Calculated properties

Compound & Case & Theory & Remark & Enthalpy relative to the separated reactants at 298 K [kJ/mol] \\
\hline
post-reaction complex for the gas-phase ligand metathesis ReF$_6$ + Al(CH$_3$)$_2$Cl → ReClF$_5$ + Al(CH$_3$)$_2$F & doublet spin state & r²SCAN-D4//ωB97X-D3(BJ) & not checked against measurements; strong spin-orbit coupling is left out & -74.1 \\
intermediate complex in the ligand exchange TaHF$_4$ + BH$_3$ → TaH$_2$F$_3$ + BH$_2$F in the gas phase & on the singlet surface, new bonds made with the old ones still present & PBE0-D3(BJ)//ωB97X-D3(BJ) & not checked against measurements & -67.2 \\
the reactant complex of the gas-phase protolysis InF3 + PH3 → In(PH2)F2 + HF & singlet & ωB97M-V//ωB97X-D3(BJ) & not checked against measurements & -80.9 \\
the reactant complex of the gas-phase ligand exchange BHBr2 + BH3 → BH2Br + BH2Br & singlet & ωB97M-V//ωB97X-D3(BJ) & not checked against measurements & -101.2 \\
pre-abstraction complex for Ti(CH$_3$)Cl$_3$ + O → Ti(CH$_2$)Cl$_3$ + OH (gas phase) & spin multiplicity 3 & PBE0-D3(BJ)//ωB97X-D3(BJ) & not checked against measurements & -134.1 \\
the product complex of the gas-phase ligand exchange Nb(CH3)3Cl2 + Zn(C2H5)2 → Nb(C2H5)(CH3)2Cl2 + Zn(C2H5)(CH3) & singlet & r²SCAN-D4//ωB97X-D3(BJ) & not checked against measurements & -28.6 \\
post-reaction complex for the gas-phase ligand metathesis Ti(CH$_3$)Cl$_3$ + Zn(C$_2$H$_5$)$_2$ → Ti(C$_2$H$_5$)(CH$_3$)Cl$_2$ + Zn(C$_2$H$_5$)Cl & S = 0 & ωB97M-V//ωB97X-D3(BJ) & not checked against measurements & -50.7 \\
pre-reaction complex of the gas-phase protolysis Ga(CH$_3$)$_3$ + HN(CH$_3$)$_2$ → Ga(N(CH$_3$)$_2$)(CH$_3$)$_2$ + CH$_4$ & S = 0 & r²SCAN-D4//ωB97X-D3(BJ) & not checked against measurements & -90.8 \\